Simulation summary

compound	system	theory	remark	average polar displacement of Mg along a [Å]	average Mg polar off-centering along b [Å]	average polar displacement of Mg along c [Å]	ionic polarisation using formal charges [μC/cm²]
Cd-alloyed rock-salt MgO containing 4 Cd in place of Mg per 16 formula units	one quasi-random cell, stress-free, space group P1, pseudocubic axes a ≤ b ≤ c	r2SCAN+rVV10	not checked against measurements; includes local shifts around the defects	0.001	0.000	0.000	0.1